Relaxed structures from a DFT study of the reaction NH3(g) → NH2* + H* (dissociative adsorption; NH2 goes to the In atom and H to the N atom) at two bonded surface atoms (bare In and bare N) on clean InN(11-20)

They can include metastable forms and reference structures, such as a clean host or a free molecule. Learned potentials proposed many of the starting structures, and made any amorphous part.

A slab (H19In40N41), relaxed in r2SCAN+rVV10 with the first 32 atoms held:
100
Lattice="12.2549 0 0 0 11.4112 0 0 0 25" pbc="T T F"
H 4.277 2.294 6
H 10.405 2.294 6
H 1.85 5.147 6
H 7.978 5.147 6
H 4.277 8 6
H 10.405 8 6
H 1.85 10.852 6
H 7.978 10.852 6
H 1.5 2.487 6.607
H 7.627 2.487 6.607
H 4.628 5.34 6.607
H 10.755 5.34 6.607
H 1.5 8.193 6.607
H 7.627 8.193 6.607
H 4.628 11.046 6.607
H 10.755 11.046 6.607
In 1.021 0 7.436
In 7.149 0 7.436
N 1.021 2.165 7.436
N 7.149 2.165 7.436
In 5.106 2.853 7.436
In 11.234 2.853 7.436
N 5.106 5.018 7.436
N 11.234 5.018 7.436
In 1.021 5.706 7.436
In 7.149 5.706 7.436
N 1.021 7.87 7.436
N 7.149 7.87 7.436
In 5.106 8.558 7.436
In 11.234 8.558 7.436
N 5.106 10.723 7.436
N 11.234 10.723 7.436
In 4.058 0.035 9.197
In 10.183 0.037 9.195
N 4.111 2.199 9.229
N 10.239 2.201 9.229
In 2.072 2.89 9.194
In 8.197 2.89 9.195
N 2.016 5.053 9.229
N 8.141 5.053 9.23
In 4.058 5.749 9.194
In 10.18 5.744 9.193
N 4.119 7.911 9.235
N 10.239 7.906 9.23
In 2.076 8.594 9.195
In 8.196 8.597 9.198
N 2.015 10.757 9.23
N 8.144 10.759 9.229
In 1.001 0.043 10.975
In 7.134 0.043 10.979
N 1.04 2.211 10.964
N 7.175 2.211 10.966
In 5.127 2.891 10.975
In 11.246 2.896 10.979
N 5.085 5.059 10.964
N 11.198 5.065 10.972
In 0.992 5.751 10.965
In 7.13 5.757 10.975
N 1.033 7.917 10.965
N 7.184 7.922 10.974
In 5.134 8.608 10.996
In 11.24 8.606 10.981
N 5.086 10.777 10.967
N 11.206 10.773 10.971
N 2.036 5.05 12.743
N 4.1 7.914 12.749
In 4.077 0.029 12.794
In 10.191 0.031 12.795
N 4.091 2.2 12.759
N 10.212 2.194 12.762
In 2.065 2.89 12.774
In 8.18 2.886 12.791
N 8.143 5.048 12.766
In 4.064 5.76 12.758
In 10.17 5.751 12.784
N 10.221 7.911 12.776
In 2.077 8.593 12.76
In 8.168 8.603 12.818
N 2.038 10.756 12.756
N 8.162 10.764 12.768
In 0.851 0.184 14.322
In 6.935 0.163 14.326
In 5.275 3.036 14.334
In 11.406 3.023 14.325
In 0.823 5.856 14.299
In 6.952 5.899 14.327
In 11.447 8.721 14.33
N 1.062 2.225 14.545
N 7.171 2.209 14.546
N 11.177 5.065 14.545
N 7.148 7.932 14.547
In 5.182 8.692 14.479
N 11.216 10.759 14.547
N 5.03 5.082 14.569
N 1.108 7.895 14.567
N 5.042 10.773 14.568
H 2.883 7.723 15.687
H 4.116 6.58 15.764
N 3.869 7.565 15.951
H 3.982 7.757 16.94
